Relaxed structures from a DFT study of Sb on Ag's site at the 1/2⟨110⟩ edge dislocation in Ag (Fm-3m)

They can include metastable forms and reference structures, such as a clean host or a free molecule. Learned potentials proposed many of the starting structures, and made any amorphous part.

The defect in the dipole's cell (Ag743Sb), relaxed in PBEsol with the first 500 atoms held:
744
Lattice="44.7243 0 0 0.0742 28.0606 2.4825 0 0 9.93" pbc="T T T"
Ag 2.851 1.278 0.74
Ag 17.828 1.309 0.727
Ag 5.831 1.37 0.713
Ag 8.823 1.406 0.7
Ag 11.834 1.407 0.698
Ag 14.84 1.382 0.706
Ag 26.768 0.944 0.816
Ag 29.738 0.881 0.825
Ag 32.713 0.858 0.827
Ag 35.686 0.871 0.828
Ag 38.652 0.923 0.821
Ag 41.619 1.02 0.801
Ag 23.794 1.052 0.793
Ag 44.594 1.149 0.772
Ag 20.813 1.187 0.76
Ag 2.205 8.219 0.763
Ag 18.615 8.267 0.823
Ag 4.942 8.344 0.886
Ag 15.89 8.344 0.969
Ag 7.666 8.354 1.034
Ag 10.408 8.318 1.119
Ag 13.159 8.323 1.093
Ag 7.291 3.689 1.427
Ag 10.323 3.689 1.405
Ag 13.361 3.683 1.412
Ag 16.388 3.652 1.448
Ag 22.384 3.413 1.539
Ag 1.283 3.509 1.516
Ag 19.396 3.549 1.497
Ag 4.277 3.631 1.471
Ag 36.99 10.206 1.524
Ag 39.812 10.262 1.542
Ag 28.304 3.215 1.581
Ag 31.247 3.175 1.585
Ag 34.188 3.17 1.587
Ag 37.128 3.201 1.586
Ag 25.353 3.294 1.567
Ag 40.073 3.27 1.574
Ag 43.03 3.377 1.551
Ag 42.62 10.367 1.566
Ag 0.684 10.513 1.605
Ag 39.712 17.345 1.584
Ag 3.462 10.659 1.667
Ag 6.243 10.733 1.748
Ag 17.342 10.686 1.708
Ag 42.49 17.479 1.653
Ag 0.55 17.631 1.697
Ag 3.353 17.748 1.724
Ag 6.171 17.817 1.743
Ag 14.646 17.824 1.748
Ag 9.02 10.729 1.817
Ag 11.79 10.718 1.832
Ag 14.562 10.723 1.789
Ag 8.997 17.844 1.758
Ag 11.822 17.844 1.761
Ag 8.808 5.973 2.09
Ag 11.844 5.965 2.076
Ag 14.892 5.957 2.115
Ag 17.975 5.896 2.209
Ag 5.738 5.956 2.161
Ag 41.464 5.625 2.344
Ag 23.972 5.651 2.331
Ag 44.409 5.737 2.311
Ag 21.005 5.773 2.288
Ag 2.676 5.865 2.253
Ag 29.819 5.511 2.363
Ag 32.726 5.492 2.366
Ag 35.631 5.503 2.367
Ag 38.542 5.545 2.361
Ag 26.904 5.562 2.354
Ag 38.371 12.588 2.378
Ag 41.173 12.672 2.41
Ag 43.964 12.809 2.443
Ag 7.437 27.154 2.445
Ag 10.408 27.176 2.444
Ag 13.383 27.163 2.445
Ag 2.026 12.96 2.481
Ag 4.818 13.067 2.527
Ag 40.976 19.775 2.482
Ag 40.269 26.726 2.541
Ag 43.249 26.849 2.509
Ag 1.503 26.981 2.479
Ag 19.326 27.015 2.471
Ag 4.472 27.089 2.455
Ag 16.354 27.112 2.452
Ag 7.614 13.105 2.576
Ag 10.404 13.104 2.605
Ag 13.193 13.098 2.594
Ag 15.985 13.076 2.55
Ag 43.745 19.926 2.555
Ag 1.839 20.052 2.575
Ag 4.688 20.14 2.578
Ag 7.549 20.188 2.581
Ag 10.413 20.203 2.584
Ag 13.275 20.193 2.583
Ag 34.289 26.625 2.573
Ag 37.287 26.649 2.564
Ag 1.36 1.215 3.238
Ag 4.34 1.331 3.207
Ag 19.32 1.252 3.226
Ag 7.325 1.394 3.187
Ag 10.328 1.41 3.181
Ag 13.339 1.399 3.183
Ag 16.335 1.353 3.197
Ag 34.17 7.833 3.171
Ag 37.033 7.854 3.174
Ag 39.893 7.911 3.177
Ag 42.737 8.008 3.181
Ag 0.821 8.142 3.21
Ag 39.749 14.986 3.238
Ag 28.253 0.907 3.305
Ag 31.225 0.865 3.309
Ag 34.2 0.86 3.31
Ag 37.169 0.891 3.308
Ag 25.282 0.993 3.289
Ag 40.134 0.966 3.295
Ag 22.304 1.118 3.26
Ag 43.105 1.082 3.269
Ag 19.987 8.192 3.252
Ag 3.578 8.291 3.299
Ag 42.539 15.107 3.282
Ag 0.601 15.26 3.319
Ag 17.251 8.322 3.375
Ag 6.304 8.363 3.445
Ag 3.395 15.386 3.351
Ag 6.198 15.457 3.383
Ag 9.004 15.478 3.409
Ag 11.808 15.476 3.415
Ag 14.612 15.46 3.395
Ag 0.195 22.325 3.434
Ag 3.134 22.431 3.405
Ag 6.052 22.502 3.391
Ag 8.961 22.537 3.387
Ag 11.866 22.54 3.388
Ag 14.774 22.515 3.392
Ag 14.527 8.338 3.522
Ag 41.941 22.197 3.485
Ag 9.034 8.334 3.572
Ag 11.785 8.315 3.603
Ag 38.895 22.092 3.571
Ag 5.781 3.67 3.93
Ag 8.806 3.692 3.894
Ag 11.843 3.686 3.887
Ag 14.876 3.675 3.91
Ag 23.871 3.349 4.037
Ag 41.549 3.32 4.047
Ag 44.516 3.442 4.017
Ag 20.892 3.481 4.002
Ag 2.778 3.575 3.977
Ag 17.894 3.609 3.955
Ag 38.402 10.228 4.015
Ag 41.218 10.309 4.035
Ag 26.83 3.249 4.058
Ag 29.776 3.19 4.066
Ag 32.718 3.168 4.068
Ag 35.658 3.181 4.069
Ag 38.599 3.23 4.064
Ag 44.016 10.436 4.065
Ag 2.073 10.59 4.115
Ag 41.101 17.405 4.104
Ag 4.852 10.708 4.189
Ag 15.952 10.715 4.233
Ag 43.88 17.557 4.16
Ag 1.949 17.695 4.195
Ag 4.76 17.789 4.216
Ag 7.584 17.835 4.234
Ag 10.41 17.846 4.244
Ag 13.234 17.837 4.239
Ag 43.327 24.556 4.23
Ag 1.575 24.684 4.197
Ag 4.529 24.784 4.176
Ag 7.472 24.844 4.168
Ag 16.298 24.805 4.175
Ag 10.412 24.866 4.168
Ag 13.353 24.854 4.169
Ag 7.633 10.738 4.27
Ag 10.406 10.721 4.314
Ag 13.175 10.72 4.3
Ag 37.328 24.352 4.319
Ag 40.337 24.427 4.273
Ag 16.433 5.937 4.64
Ag 7.278 5.972 4.6
Ag 10.327 5.968 4.559
Ag 13.363 5.963 4.571
Ag 19.499 5.839 4.736
Ag 4.199 5.92 4.693
Ag 28.363 5.532 4.842
Ag 31.273 5.498 4.847
Ag 34.178 5.494 4.849
Ag 37.086 5.52 4.848
Ag 25.441 5.602 4.827
Ag 40.001 5.581 4.837
Ag 22.495 5.708 4.795
Ag 42.932 5.678 4.812
Ag 1.173 5.801 4.769
Ag 39.773 12.623 4.877
Ag 42.57 12.736 4.909
Ag 0.633 12.886 4.944
Ag 39.609 19.711 4.902
Ag 2.988 27.04 4.948
Ag 5.954 27.127 4.931
Ag 14.869 27.143 4.93
Ag 17.839 27.069 4.942
Ag 8.922 27.17 4.926
Ag 11.896 27.174 4.927
Ag 3.421 13.022 4.986
Ag 6.216 13.094 5.035
Ag 42.354 19.851 5.01
Ag 38.779 26.68 5.037
Ag 41.759 26.784 5.008
Ag 44.739 26.916 4.976
Ag 20.815 26.952 4.968
Ag 9.01 13.107 5.078
Ag 11.798 13.101 5.087
Ag 14.588 13.092 5.058
Ag 0.425 19.994 5.052
Ag 3.261 20.101 5.06
Ag 6.118 20.168 5.062
Ag 8.981 20.199 5.065
Ag 11.844 20.201 5.067
Ag 14.705 20.178 5.064
Ag 35.791 26.632 5.053
Ag 44.594 1.149 5.736
Ag 20.813 1.187 5.725
Ag 2.851 1.278 5.705
Ag 17.828 1.309 5.692
Ag 5.831 1.37 5.678
Ag 8.823 1.406 5.665
Ag 11.834 1.407 5.663
Ag 14.84 1.382 5.671
Ag 35.602 7.84 5.655
Ag 38.464 7.878 5.658
Ag 41.318 7.954 5.66
Ag 44.147 8.07 5.673
Ag 2.206 8.219 5.728
Ag 41.145 15.039 5.744
Ag 26.768 0.944 5.781
Ag 29.738 0.881 5.79
Ag 32.713 0.858 5.792
Ag 35.686 0.87 5.793
Ag 38.651 0.923 5.786
Ag 41.619 1.02 5.766
Ag 23.794 1.052 5.758
Ag 18.615 8.267 5.788
Ag 43.932 15.184 5.784
Ag 1.997 15.329 5.818
Ag 4.796 15.429 5.849
Ag 4.942 8.344 5.851
Ag 15.89 8.344 5.934
Ag 7.601 15.472 5.88
Ag 10.407 15.479 5.898
Ag 13.21 15.471 5.89
Ag 43.437 22.262 5.939
Ag 1.668 22.382 5.9
Ag 4.594 22.471 5.879
Ag 7.507 22.523 5.871
Ag 10.414 22.542 5.87
Ag 13.32 22.531 5.872
Ag 16.231 22.489 5.879
Ag 7.666 8.354 5.999
Ag 40.428 22.137 6.005
Ag 10.408 8.318 6.084
Ag 13.159 8.323 6.058
Ag 4.277 3.631 6.436
Ag 7.291 3.689 6.392
Ag 10.324 3.689 6.37
Ag 13.361 3.683 6.378
Ag 16.388 3.652 6.413
Ag 28.304 3.215 6.546
Ag 25.353 3.294 6.532
Ag 40.073 3.27 6.54
Ag 22.384 3.413 6.504
Ag 43.03 3.377 6.516
Ag 1.283 3.509 6.481
Ag 19.396 3.549 6.462
Ag 36.99 10.206 6.489
Ag 39.812 10.262 6.507
Ag 42.62 10.367 6.531
Ag 39.712 17.345 6.549
Ag 31.247 3.175 6.55
Ag 34.188 3.17 6.552
Ag 37.128 3.201 6.55
Ag 0.684 10.512 6.57
Ag 3.462 10.659 6.632
Ag 42.49 17.479 6.618
Ag 8.942 24.859 6.65
Ag 6.243 10.733 6.713
Ag 17.343 10.687 6.673
Ag 0.55 17.631 6.662
Ag 3.353 17.748 6.689
Ag 6.171 17.817 6.708
Ag 8.997 17.844 6.723
Ag 11.822 17.844 6.725
Ag 14.646 17.824 6.713
Ag 41.834 24.489 6.733
Ag 0.092 24.622 6.695
Ag 3.054 24.738 6.667
Ag 6.001 24.819 6.653
Ag 14.825 24.834 6.654
Ag 17.773 24.765 6.664
Ag 11.883 24.864 6.651
Ag 9.02 10.73 6.781
Ag 11.79 10.718 6.797
Ag 14.563 10.723 6.754
Ag 38.835 24.379 6.779
Ag 11.843 5.965 7.041
Ag 5.738 5.956 7.126
Ag 8.807 5.973 7.055
Ag 14.893 5.957 7.08
Ag 2.676 5.865 7.218
Ag 17.974 5.896 7.174
Ag 29.819 5.511 7.328
Ag 32.726 5.492 7.331
Ag 35.631 5.503 7.332
Ag 38.542 5.546 7.326
Ag 26.904 5.562 7.319
Ag 41.464 5.625 7.309
Ag 23.972 5.651 7.296
Ag 44.409 5.737 7.276
Ag 21.005 5.773 7.252
Ag 38.371 12.589 7.343
Ag 41.173 12.673 7.375
Ag 43.964 12.809 7.408
Ag 2.026 12.96 7.446
Ag 40.976 19.775 7.447
Ag 1.503 26.981 7.444
Ag 19.326 27.015 7.436
Ag 4.472 27.089 7.42
Ag 16.354 27.112 7.416
Ag 7.437 27.154 7.41
Ag 10.408 27.176 7.409
Ag 13.383 27.163 7.411
Ag 4.818 13.067 7.492
Ag 7.614 13.105 7.541
Ag 15.985 13.076 7.515
Ag 43.745 19.926 7.52
Ag 1.839 20.052 7.54
Ag 4.688 20.14 7.543
Ag 7.549 20.188 7.546
Ag 10.413 20.203 7.549
Ag 13.275 20.193 7.548
Ag 34.289 26.625 7.538
Ag 37.287 26.649 7.529
Ag 40.269 26.726 7.506
Ag 43.249 26.849 7.474
Ag 10.404 13.104 7.57
Ag 13.192 13.098 7.559
Ag 10.327 1.41 8.146
Ag 13.339 1.398 8.148
Ag 34.17 7.833 8.136
Ag 37.033 7.854 8.139
Ag 39.893 7.911 8.141
Ag 42.737 8.008 8.146
Ag 22.304 1.118 8.225
Ag 43.105 1.082 8.234
Ag 1.36 1.215 8.203
Ag 4.34 1.331 8.172
Ag 19.32 1.252 8.191
Ag 7.325 1.394 8.152
Ag 16.335 1.353 8.162
Ag 0.821 8.142 8.175
Ag 19.987 8.192 8.217
Ag 39.749 14.986 8.203
Ag 42.539 15.107 8.247
Ag 28.253 0.907 8.27
Ag 31.225 0.865 8.274
Ag 34.2 0.86 8.275
Ag 37.169 0.891 8.273
Ag 25.282 0.993 8.254
Ag 40.134 0.966 8.26
Ag 3.578 8.291 8.264
Ag 17.251 8.322 8.34
Ag 0.601 15.26 8.284
Ag 3.395 15.386 8.316
Ag 6.198 15.457 8.348
Ag 6.304 8.363 8.41
Ag 9.004 15.478 8.374
Ag 11.808 15.476 8.38
Ag 14.612 15.46 8.36
Ag 41.941 22.198 8.45
Ag 0.196 22.325 8.399
Ag 3.134 22.43 8.37
Ag 6.052 22.502 8.356
Ag 8.961 22.537 8.352
Ag 11.866 22.54 8.353
Ag 14.774 22.515 8.357
Ag 9.034 8.333 8.537
Ag 14.527 8.338 8.487
Ag 38.895 22.092 8.536
Ag 11.785 8.315 8.568
Ag 2.778 3.575 8.942
Ag 17.894 3.609 8.92
Ag 5.782 3.67 8.895
Ag 8.805 3.692 8.86
Ag 11.843 3.686 8.852
Ag 14.877 3.675 8.874
Ag 26.83 3.249 9.023
Ag 29.776 3.19 9.031
Ag 32.718 3.168 9.033
Ag 35.658 3.181 9.034
Ag 38.599 3.23 9.029
Ag 23.871 3.349 9.002
Ag 41.55 3.319 9.012
Ag 44.516 3.442 8.982
Ag 20.893 3.481 8.967
Ag 38.402 10.228 8.98
Ag 41.218 10.309 9
Ag 44.016 10.436 9.03
Ag 2.073 10.59 9.08
Ag 41.101 17.405 9.068
Ag 43.88 17.557 9.124
Ag 4.529 24.783 9.141
Ag 7.472 24.844 9.133
Ag 16.298 24.805 9.14
Ag 10.413 24.866 9.133
Ag 13.353 24.854 9.134
Ag 4.852 10.708 9.154
Ag 7.633 10.737 9.235
Ag 15.952 10.715 9.198
Ag 1.949 17.695 9.159
Ag 4.761 17.789 9.18
Ag 7.584 17.835 9.198
Ag 10.41 17.847 9.208
Ag 13.234 17.837 9.203
Ag 40.337 24.427 9.238
Ag 43.327 24.556 9.195
Ag 1.575 24.684 9.162
Ag 10.405 10.721 9.279
Ag 13.175 10.721 9.265
Ag 37.328 24.352 9.284
Ag 10.328 5.968 9.524
Ag 13.363 5.963 9.535
Ag 16.434 5.937 9.606
Ag 7.278 5.973 9.566
Ag 1.173 5.801 9.734
Ag 19.5 5.839 9.701
Ag 4.199 5.92 9.658
Ag 28.363 5.532 9.807
Ag 31.273 5.498 9.812
Ag 34.178 5.494 9.814
Ag 37.086 5.52 9.813
Ag 25.441 5.602 9.792
Ag 40.001 5.581 9.802
Ag 22.495 5.708 9.76
Ag 42.932 5.678 9.777
Ag 39.773 12.623 9.842
Ag 42.57 12.736 9.874
Ag 0.633 12.886 9.909
Ag 39.609 19.711 9.866
Ag 44.739 26.916 9.94
Ag 2.988 27.04 9.912
Ag 20.815 26.952 9.932
Ag 5.954 27.127 9.895
Ag 14.869 27.143 9.894
Ag 17.839 27.069 9.906
Ag 8.921 27.17 9.89
Ag 11.896 27.174 9.892
Ag 3.421 13.022 9.951
Ag 6.216 13.094 10
Ag 9.01 13.106 10.043
Ag 14.588 13.092 10.023
Ag 42.354 19.851 9.974
Ag 0.425 19.994 10.016
Ag 3.261 20.101 10.024
Ag 6.118 20.168 10.026
Ag 8.981 20.199 10.029
Ag 11.844 20.201 10.031
Ag 14.705 20.178 10.028
Ag 35.791 26.632 10.017
Ag 38.779 26.68 10.001
Ag 41.759 26.784 9.972
Ag 11.798 13.101 10.052
Ag 35.602 7.84 10.62
Ag 38.464 7.878 10.623
Ag 41.318 7.954 10.625
Ag 44.147 8.07 10.638
Ag 41.145 15.039 10.708
Ag 43.932 15.184 10.748
Ag 1.997 15.329 10.782
Ag 4.796 15.429 10.813
Ag 7.601 15.472 10.844
Ag 4.595 22.471 10.843
Ag 7.507 22.523 10.835
Ag 10.414 22.542 10.834
Ag 13.32 22.531 10.836
Ag 16.231 22.489 10.843
Ag 10.406 15.479 10.862
Ag 13.21 15.471 10.854
Ag 43.437 22.262 10.903
Ag 1.668 22.382 10.864
Ag 40.428 22.137 10.969
Ag 3.054 24.739 11.631
Ag 6.002 24.819 11.617
Ag 14.825 24.834 11.618
Ag 17.773 24.765 11.628
Ag 8.943 24.859 11.614
Ag 11.883 24.864 11.615
Ag 38.835 24.379 11.743
Ag 41.834 24.489 11.697
Ag 0.092 24.622 11.659
Ag 21.37 8.113 0.733
Ag 28.517 10.214 1.531
Ag 31.339 10.193 1.514
Ag 34.165 10.189 1.511
Ag 28.621 17.312 1.535
Ag 25.703 10.279 1.556
Ag 22.904 10.403 1.585
Ag 20.12 10.56 1.633
Ag 25.801 17.374 1.614
Ag 23.029 17.513 1.65
Ag 20.251 17.664 1.692
Ag 17.456 17.769 1.723
Ag 32.774 19.723 2.145
Ag 30.019 19.712 2.187
Ag 35.522 19.691 2.206
Ag 32.761 12.557 2.334
Ag 35.566 12.558 2.347
Ag 27.282 19.72 2.316
Ag 38.248 19.675 2.346
Ag 27.154 12.595 2.398
Ag 29.957 12.565 2.356
Ag 24.356 12.698 2.425
Ag 21.565 12.85 2.452
Ag 18.777 12.994 2.495
Ag 24.543 19.812 2.457
Ag 21.779 19.962 2.549
Ag 25.291 26.757 2.537
Ag 22.306 26.885 2.503
Ag 18.971 20.083 2.574
Ag 16.13 20.157 2.58
Ag 31.283 26.635 2.572
Ag 28.282 26.672 2.56
Ag 34.164 14.93 3.146
Ag 31.308 7.837 3.17
Ag 25.595 7.93 3.181
Ag 28.447 7.865 3.175
Ag 22.768 8.041 3.196
Ag 28.584 14.944 3.202
Ag 31.377 14.936 3.152
Ag 36.955 14.932 3.185
Ag 25.781 15.006 3.252
Ag 22.988 15.139 3.285
Ag 20.203 15.294 3.315
Ag 17.411 15.406 3.355
Ag 20.632 22.362 3.438
Ag 17.692 22.458 3.406
Ag 23.621 22.233 3.496
Ag 26.681 22.13 3.58
Ag 29.759 22.083 3.648
Ag 32.787 22.071 3.673
Ag 35.823 22.059 3.652
Ag 30.009 17.318 3.947
Ag 32.779 17.318 3.918
Ag 35.547 17.299 3.948
Ag 27.108 10.242 4.028
Ag 29.928 10.201 4.004
Ag 32.753 10.188 3.992
Ag 35.579 10.193 3.998
Ag 27.216 17.335 4.019
Ag 38.324 17.309 4.024
Ag 24.3 10.335 4.052
Ag 21.509 10.479 4.088
Ag 18.731 10.632 4.15
Ag 24.421 17.433 4.096
Ag 21.643 17.589 4.153
Ag 18.856 17.723 4.191
Ag 16.051 17.802 4.218
Ag 22.228 24.59 4.229
Ag 19.252 24.717 4.193
Ag 34.305 24.344 4.347
Ag 28.245 24.379 4.314
Ag 31.273 24.358 4.345
Ag 25.226 24.457 4.273
Ag 31.394 19.724 4.634
Ag 34.148 19.71 4.646
Ag 28.648 19.708 4.719
Ag 31.362 12.56 4.822
Ag 34.166 12.553 4.819
Ag 36.97 12.567 4.844
Ag 36.886 19.672 4.753
Ag 25.752 12.642 4.891
Ag 28.558 12.578 4.856
Ag 22.956 12.769 4.917
Ag 25.914 19.741 4.859
Ag 20.169 12.924 4.955
Ag 17.38 13.044 5.004
Ag 23.172 19.879 4.992
Ag 20.385 20.026 5.048
Ag 29.779 26.648 5.049
Ag 26.786 26.704 5.031
Ag 23.8 26.815 5.002
Ag 17.556 20.124 5.06
Ag 32.788 26.628 5.057
Ag 32.775 14.931 5.624
Ag 35.561 14.926 5.644
Ag 29.877 7.846 5.654
Ag 32.74 7.831 5.653
Ag 27.019 7.89 5.66
Ag 24.177 7.979 5.668
Ag 21.37 8.11 5.698
Ag 29.986 14.937 5.651
Ag 38.354 14.949 5.693
Ag 27.184 14.961 5.699
Ag 24.381 15.062 5.746
Ag 21.593 15.215 5.781
Ag 18.806 15.357 5.817
Ag 16.01 15.438 5.858
Ag 22.125 22.294 5.945
Ag 19.16 22.413 5.902
Ag 25.155 22.167 6.016
Ag 28.239 22.11 6.095
Ag 31.283 22.082 6.147
Ag 37.358 22.066 6.099
Ag 34.304 22.063 6.151
Ag 28.628 17.328 6.424
Ag 31.397 17.32 6.403
Ag 34.163 17.309 6.407
Ag 28.518 10.212 6.497
Ag 31.342 10.191 6.476
Ag 34.166 10.187 6.476
Ag 25.702 10.278 6.52
Ag 22.901 10.4 6.548
Ag 36.934 17.295 6.465
Ag 25.811 17.377 6.506
Ag 20.119 10.559 6.598
Ag 23.033 17.506 6.608
Ag 20.252 17.661 6.654
Ag 17.455 17.768 6.688
Ag 23.73 24.516 6.731
Ag 20.739 24.655 6.691
Ag 35.82 24.342 6.819
Ag 26.735 24.412 6.777
Ag 29.76 24.369 6.817
Ag 32.792 24.351 6.833
Ag 30.022 19.727 7.144
Ag 32.773 19.721 7.11
Ag 35.521 19.689 7.171
Ag 27.279 19.762 7.247
Ag 29.965 12.555 7.316
Ag 32.766 12.555 7.299
Ag 35.568 12.556 7.312
Ag 38.247 19.675 7.31
Ag 27.154 12.59 7.354
Ag 24.349 12.689 7.384
Ag 21.561 12.847 7.417
Ag 24.54 19.808 7.418
Ag 18.776 12.993 7.461
Ag 21.784 19.955 7.511
Ag 18.974 20.08 7.538
Ag 16.132 20.157 7.544
Ag 31.283 26.636 7.537
Ag 28.281 26.674 7.524
Ag 25.292 26.757 7.499
Ag 22.308 26.881 7.467
Ag 31.308 7.836 8.134
Ag 25.594 7.926 8.145
Ag 28.448 7.861 8.139
Ag 28.6 14.903 8.15
Ag 31.384 14.932 8.113
Ag 34.168 14.927 8.112
Ag 36.956 14.932 8.149
Ag 22.767 8.039 8.16
Ag 25.768 14.965 8.204
Ag 22.985 15.135 8.246
Ag 20.201 15.292 8.281
Ag 17.41 15.406 8.32
Ag 20.638 22.357 8.402
Ag 17.694 22.456 8.37
Ag 26.69 22.144 8.545
Ag 23.631 22.23 8.459
Ag 29.758 22.095 8.61
Ag 32.792 22.071 8.64
Ag 35.825 22.059 8.616
Ag 30.035 17.32 8.906
Ag 32.782 17.317 8.882
Ag 35.547 17.299 8.913
Ag 27.108 10.232 8.991
Ag 29.929 10.196 8.969
Ag 32.753 10.189 8.957
Ag 35.578 10.194 8.964
Ag 24.299 10.33 9.016
Sb 27.217 17.335 8.986
Ag 38.323 17.309 8.989
Ag 21.51 10.479 9.053
Ag 18.732 10.633 9.116
Ag 24.393 17.438 9.069
Ag 21.639 17.589 9.118
Ag 18.856 17.722 9.155
Ag 16.051 17.801 9.184
Ag 25.227 24.465 9.237
Ag 22.232 24.587 9.192
Ag 19.255 24.715 9.157
Ag 34.307 24.344 9.313
Ag 28.246 24.39 9.283
Ag 31.276 24.357 9.311
Ag 31.398 19.722 9.601
Ag 34.152 19.711 9.61
Ag 36.888 19.672 9.718
Ag 28.656 19.756 9.688
Ag 28.556 12.567 9.82
Ag 31.36 12.558 9.788
Ag 34.163 12.556 9.785
Ag 36.969 12.568 9.81
Ag 25.897 19.793 9.846
Ag 25.752 12.63 9.856
Ag 22.959 12.768 9.883
Ag 20.172 12.928 9.92
Ag 17.382 13.044 9.97
Ag 23.16 19.884 9.962
Ag 20.38 20.027 10.013
Ag 17.554 20.124 10.025
Ag 32.789 26.628 10.022
Ag 26.785 26.71 9.998
Ag 29.782 26.651 10.016
Ag 23.798 26.818 9.968
Ag 29.877 7.845 10.62
Ag 32.739 7.833 10.617
Ag 27.019 7.888 10.626
Ag 24.177 7.978 10.634
Ag 29.987 14.929 10.622
Ag 32.771 14.934 10.59
Ag 35.559 14.928 10.61
Ag 27.181 14.926 10.695
Ag 38.352 14.95 10.659
Ag 24.377 15.058 10.721
Ag 21.596 15.221 10.747
Ag 16.011 15.438 10.823
Ag 18.808 15.358 10.783
Ag 22.119 22.299 10.91
Ag 19.159 22.414 10.866
Ag 25.139 22.19 10.987
Ag 28.218 22.111 11.074
Ag 31.272 22.074 11.114
Ag 34.302 22.064 11.117
Ag 37.357 22.066 11.064
Ag 31.394 17.319 11.375
Ag 34.162 17.311 11.374
Ag 36.935 17.296 11.43
Ag 26.732 24.417 11.745
Ag 23.721 24.525 11.699
Ag 20.738 24.658 11.655
Ag 32.788 24.349 11.797
Ag 35.819 24.342 11.784
Ag 29.76 24.365 11.782
